DFT results

crystal; space group; case; functional; remark; result
free-standing (110) slab of monoclinic (P21/c) HfO2 with 8 cation layers; -; 3 O replaced by NH on each surface per 38 Å² cell; r2SCAN+rVV10; not checked against measurements; "mean bond length of N bound to 4 cations (inside the film) 2.12 Å; mean Bader charge of N bound to 4 cations (inside the film) -1.68 e"
BBB* → B2* + B* on Al/Co-terminated CoAl(110); -; -; harmonic transition-state theory on rev-vdW-DF2; "this method missed its lab check on barriers; the surface itself rearranges; the saddle has no imaginary mode on a rigid slab"; log10 of the reverse rate constant in s⁻¹ at 300 °C, per site at unit coverages 8.3
β-Si3N4(10-10) bearing 4.5 NH2 groups and 4.5 NH groups per nm²; -; reaction NH2* + HCOOH → O2CH* + NH3 (surface group's replacement), surface supercell of 1.32 nm²; transition-state theory on HSE06-D3(BJ)//r2SCAN+rVV10; "not checked against measurements; a barrierless path may exist"; "log10(rate/s⁻¹) per free site from the gas at 1 Torr, 200 °C -1.7; log10(rate/s⁻¹) per free site from the gas at 1 Torr, 300 °C -1.3; log10(rate/s⁻¹) per free site from the gas at 1 Torr, 400 °C -1.0; log10 of the rate constant in s⁻¹ from the adsorbed state at 100 °C -3.3; log10 of the rate constant in s⁻¹ from the adsorbed state at 200 °C 0.0; log10 of the rate constant in s⁻¹ from the adsorbed state at 300 °C 2.1"
single ruthenium adatom at a B step with a triangular microfacet on Ru(0001), with Mn in every third edge site; -; -; transition-state theory on r2SCAN+rVV10 with PBEsol's prefactor; "this method missed its lab check on barriers; the program warned about an electronic state; functionals disagree on its spin; the added element's arrangement is assumed"; "single-path rate of terrace migration by hopping at 25 °C 390 s⁻¹; single-path rate of terrace migration by hopping at 100 °C 39000 s⁻¹; single-path rate of terrace migration by hopping at 250 °C 7.6e+06 s⁻¹; single-path rate of terrace migration by hopping at 400 °C 1.4e+08 s⁻¹"
densified SiO2 glass; -; one Kr atom; PBE0-D3(BJ) on r2SCAN+rVV10 geometries; "not checked against measurements; the glass is a bond-switching model"; incorporation energy at the lowest-energy site (relative to the isolated gas species, negative if bound, median of 5 supercells) 0.29 eV
CFC(O)O on Ir(111); -; -; rev-vdW-DF2; -; "closest O(ads)–Ir(surf) contact 2.01 Å; closest C(ads)–Ir(surf) contact 2.07 Å; d_max(O-C) within the adsorbate 1.33 Å; adsorbate C–C bond length 1.53 Å; r(C–F) within the adsorbate 1.39 Å"
non-crystalline InGaZnO4; -; "Zn atom (bonded to 4 O; to 5 O without the defect; 2.27 Å from the defect) at an O vacancy (charge 0; the missing O was bonded to 1 In and 2 Zn; nearest metals Zn at 1.9 Å, In at 1.9 Å, Zn at 2.3 Å, Ga at 2.8 Å and Ga at 3.0 Å)"; r2SCAN meta-GGA; "not checked against measurements; a learned potential made the glass; with the core hole its sign may differ"; "initial-state zinc 1s core-electron binding energy minus its mean value in the film without defects 0.43 eV; defect-induced initial-state shift in the Zn 1s binding energy of the same atom 0.46 eV"
Si(100)-(2×1), with one Cl on each dimer atom; -; "surface Cl atom (bonded to Al of the adsorbate; 2.8 Å above the adsorbate-free surface's top heavy atom) beside reacted AlEt3 (split into C4H10AlCl (with Cl from the slab, with no bond to the surface) and C2H5 (on Si)), coverage 0.85 per nm²"; r2SCAN on r2SCAN+rVV10 geometries; other products may be lower; "ground-state Bader charge of Cl -0.83 e; Bader charge on Cl in the core-hole state, including the charge of the hole 0.00 e"
a-InGaZnO (In:Ga:Zn = 1:1:2); -; Ga atom (bonded to 4 O at 1.82 to 1.91 Å) (the higher in coupling of 2 such), sample 1, generated by quenching, no defect introduced; r2SCAN meta-GGA; "such values missed their lab check; a learned potential made the glass"; "C_Q(⁷¹Ga) 22.1 MHz; asymmetry η_Q of the quadrupole coupling tensor 0.50"
gaseous SnH3(OMe); -; name: trihydrido(methoxo)tin; PBE0-D3(BJ)//ωB97X-D3(BJ); "not checked against measurements; the ion is at best metastable"; "adiabatic electron affinity (AEA) 0.07 eV; anion vertical detachment energy 1.57 eV"
fragmentation of surface-bound Ta(N(CH3)2) into adsorbed atomic tantalum and adsorbed N(CH3)2 on the aluminum-terminated Al3Ta(110) facet; -; -; harmonic transition-state theory on rev-vdW-DF2; "this method missed its lab check on barriers; no saddle was found on the path"; "log10 of the rate constant of the forward reaction in s⁻¹ at 200 °C 6.3; log10 of the rate constant of the forward reaction in s⁻¹ at 300 °C 7.4; log10 of the rate constant of the forward reaction in s⁻¹ at 400 °C 8.2; log10 of the reverse rate constant in s⁻¹ at 300 °C, per site at unit coverages 11.8"
the gas-phase protolysis Pt(CH3)3Cp + HCOOH → Pt(HCOO)(CH3)2Cp + CH4; -; -; ωB97X-D3(BJ); -; "298 K reaction entropy at 1 bar -51.8 J/(mol K); zero-point energy difference (products minus reactants) -3.2 kJ/mol"
ordered Ge0.25Si0.75; P-4m2; point defect Er_Si, ordered alloy, Wyckoff 2g, site coordination 2 Si + 2 Ge, d_avg = 2.38 Å; DD-RSH-CAM; "a charge may not be stable; unreliable, as a larger cell changes the relaxation energy greatly; this method missed its lab check on levels"; "E_rel (e⁻ capture at q = 0) 0.64 eV; mean phonon energy ħω for electron capture at q = 0 12 meV"
the reaction SiO* → O* + Si* on W(110); -; -; RPBE//rev-vdW-DF2; -; "energy barrier for the surface reaction from the adsorbed initial state 0.13 eV; energy of the activated complex relative to the reactant in the gas phase -2.65 eV"
Σ73 (981)[-111] symmetric tilt grain boundary in fcc Cu; -; -; RPBE; "the same calculation in r2SCAN missed its lab check; a lower structure may exist; may depend on the cell's size"; GB energy 0.496 J m⁻²
a 4-layer stack of MoSe2 in AbA BcB CaC BcB stacking; -; sites lettered from the bottom, anions in capitals; optB86b-vdW; not checked against measurements; "a (fixed at the monolayer value) 3.291 Å; interlayer binding energy per interface 24.98 meV Å⁻²; out-of-plane potential difference (top minus bottom, in vacuum) -52.5 mV; vertical 2D polarization (up is positive) -0.465 pC/m"